| Compound | Symmetry | Case | Functional | Result | lab value |
|---|---|---|---|---|---|
| Hf2TiMoN4 | R3m | +2.25% biaxial strain in the (11-20) plane, other dimensions held | PET-OMAD-S (machine-learned potential) | strain energy 17.13 meV per atom; average in-plane stress (tensile positive) 11.25 GPa | - |
| InAlO3 | P63/mmc, No. 194 | - | SevenNet-0 (machine-learned potential) | average volume per atom 11.3 Å^3/atom | - |
| LiIn | Fd-3m, No. 227 | - | r²SCAN | lowest zone-centre optic mode frequency (negative when imaginary) 134.4 cm-1 | - |
| Gd2O3 | C2/m, No. 12 | - | PBE | crystallographic density Dx 8.321 g cm⁻³; average nearest-neighbor distance 2.325 angstrom; lattice parameter a 6.487 angstrom; b-axis lattice constant 3.742 angstrom; c-axis lattice parameter 5.960 angstrom; conventional unit-cell parameter β 90.05 degrees | Gd2O3 (phase not stated): density = 7.41 g/cm³ (theoretical (fully dense)) |